First-principles data

formula  space group  theory  volume per atom [Å^3/atom]
ZrNbC  P-62m  SCAN+rVV10  14.0